First-principles data

2H-AlN, N_i-S_N complex, minimum-energy configuration at every charge state
functional: HSE06
remark: it may have changed its form; not checked against measurements
formation energy at -2% (001) biaxial strain relative to the unstrained crystal, q = 0: 600 meV